compound	system	method	remark	result
amorphous Al2O3 with 7.2 OH/nm²	reaction CH3O3S* + H2 → MeSO3H + H* at a full inhibitor layer of methanesulfonic acid (bound by MeSO3H + OH* → CH3SO3* + H2O; 3.6 per nm²), surface cell area 1.11 nm², p = 10 Pa	transition-state theory on ωB97M-V//r2SCAN+rVV10	r2SCAN+rVV10 missed its lab check on layers' densities and losses; a lower path may exist; one patch of a glass that a learned potential made; the reference surface relaxed to a lower form; the slab has a lower form	Arrhenius activation energy of the reaction from the adsorbed state at 250 °C 2.18 eV; log10 of the first-order rate constant for reaction of the adsorbed species, in s⁻¹, at 250 °C -10.5; lg(k_rev/s⁻¹), T = 250 °C 7.5; base-10 logarithm of the reactive sticking coefficient, 250 °C -24.4
amorphous SiO2 with 4.1 OH/nm²	reaction O-H* + Ru(EtCp)2 → O-Ru(EtCp)* + EtCpH (Ru(EtCp)2 = bis(ethylcyclopentadienyl)ruthenium) at a full inhibitor layer of (diethylamino)trimethylsilane (bound by SiMe3(NEt2) + H* → SiC3H9* + C4H11N; 2.8 per nm²), less one molecule per cell,, surface cell area 1.45 nm², p = 10 Pa	transition-state theory on optB88-vdW//r2SCAN+rVV10	not checked against measurements; one patch of a glass that a learned potential made; the slab has a lower form; with estimated vibrations	Arrhenius activation energy of the reaction from the adsorbed state at 250 °C 2.27 eV; log10 of the first-order rate constant for reaction of the adsorbed species, in s⁻¹, at 250 °C -10.8; lg(k_rev/s⁻¹), T = 250 °C 5.4; Arrhenius desorption energy E_des of the gaseous product, T = 250 °C 1.15 eV; log10[k_des(product) (s⁻¹)] at 250 °C 6.7; base-10 logarithm of the reactive sticking coefficient, 250 °C -19.6